DFT results

revPBE gives the (110) surface of bismuth tantalate (#141) (8.0 Å slab) (remark: doubtful: it includes the strain energy of another functional's geometry) a surface energy of 0.50 J/m².
revPBE gives cubic perovskite cesium tin iodide (remark: doubtful: it includes the strain energy of another functional's geometry) a formation energy of -0.99 eV per atom.
DFT-PBE predicts that the (11-20) surface of Ge3Si2C3 (#156) (4.9 Å slab) has a density of states within about 0.2 eV of the Fermi level of 0.256 states/eV per atom.
SCAN gives Zn4Te2SeS (#111) a formation energy of -0.64 eV per atom.